DFT results

Q: What does r2SCAN, for the best-conducting or the mean polarisation give for the Sr-Hg-Tl compound SrHgTl₂ (P4/mmm, tetragonal)?
A: The energy of the lowest-lying plasmon mode for the most conducting or the mean polarization is 9.75 eV.

Q: What does PBE, for the best-conducting or the mean polarisation give for the Mg-Pt-In compound MgPt₄In₄ (R3̄m, rhombohedral) (wavelength: 633, thickness: 10)?
A: The energy of the lowest-lying plasmon mode for the most conducting or the mean polarization is 11.36 eV.

Q: What does r2SCAN, for the best-conducting or the mean polarisation give for the Pd-Al compound PdAl₂ (Fm3̄m, cubic)?
A: The energy of the lowest-lying plasmon mode for the most conducting or the mean polarization is 2.85 eV.

Task: estimate the r2SCAN, for the best-conducting or the mean polarisation result for PtGe2 (Fm-3m) (remark: above a zero of ε1 at 1.79 eV that is too damped to count).
Answer: energy of the lowest-lying plasmon mode for the most conducting or the mean polarization 19.44 eV

Task: estimate the r2SCAN+rVV10, for the best-conducting or the mean polarisation result for scandium aluminum telluride (ScAlTe) (P4/nmm, tetragonal).
Answer: energy of the lowest-lying plasmon mode for the most conducting or the mean polarization 16.59 eV

Q: What does r2SCAN+rVV10, for the best-conducting or the mean polarisation give for hafnium titanium indium carbide (HfTiInC) (P6₃mc, hexagonal)?
A: The energy of the lowest-lying plasmon mode for the most conducting or the mean polarization is 14.95 eV.

Task: estimate the PBEsol, for the best-conducting or the mean polarisation result for the Nb-Mo-Al compound NbMo₂Al (P4₂/mmc, tetragonal) (wavelength: 633, thickness: 10).
Answer: energy of the lowest-lying plasmon mode for the most conducting or the mean polarization 20.47 eV

Task: estimate the r2SCAN, for the best-conducting or the mean polarisation result for calcium nickel silicide (CaNi₂Si₂) (I4/mmm, tetragonal) (remark: above a zero of ε1 at 3.75 eV that is too damped to count).
Answer: energy of the lowest-lying plasmon mode for the most conducting or the mean polarization 16.31 eV

Task: estimate the r2SCAN, for the best-conducting or the mean polarisation result for calcium aluminum silicide (CaAlSi) (I4₁md, tetragonal) (remark: above a zero of ε1 at 1.00 eV that is too damped to count).
Answer: energy of the lowest-lying plasmon mode for the most conducting or the mean polarization 14.09 eV

Task: estimate the r2SCAN, for the best-conducting or the mean polarisation result for molybdenum platinum silicide (MoPtSi) (Pnma, orthorhombic).
Answer: energy of the lowest-lying plasmon mode for the most conducting or the mean polarization 23.38 eV

Task: estimate the r2SCAN, for the best-conducting or the mean polarisation result for scandium nitride (ScN₆) (P6₃/m, hexagonal) (remark: above a zero of ε1 at 0.41 eV that is too damped to count).
Answer: energy of the lowest-lying plasmon mode for the most conducting or the mean polarization 3.60 eV

Task: estimate the r2SCAN+rVV10, for the best-conducting or the mean polarisation result for the Na-Bi compound Na₅Bi₄ (I4/mmm, tetragonal).
Answer: energy of the lowest-lying plasmon mode for the most conducting or the mean polarization 3.98 eV

Q: What does r2SCAN+rVV10, for the best-conducting or the mean polarisation give for cesium silver bromide (Cs₂AgBr₄) (I4/mmm, tetragonal)?
A: The energy of the lowest-lying plasmon mode for the most conducting or the mean polarization is 1.28 eV.

Task: estimate the r2SCAN+rVV10, for the best-conducting or the mean polarisation result for YNiGa4Ge2 (R-3m).
Answer: energy of the lowest-lying plasmon mode for the most conducting or the mean polarization 15.47 eV

Q: What does r2SCAN+rVV10, for the best-conducting or the mean polarisation give for zirconium antimonide (Zr₃Sb) (Pm3̄n, cubic)?
A: The energy of the lowest-lying plasmon mode for the most conducting or the mean polarization is 17.74 eV.

Q: What does PBEsol, for the best-conducting or the mean polarisation give for ScGa2Al3 (P4/mmm) (wavelength: 633, thickness: 10)?
A: The energy of the lowest-lying plasmon mode for the most conducting or the mean polarization is 14.55 eV.

Task: estimate the r2SCAN+D3, for the best-conducting or the mean polarisation result for BaN2 (Pnma).
Answer: energy of the lowest-lying plasmon mode for the most conducting or the mean polarization 2.78 eV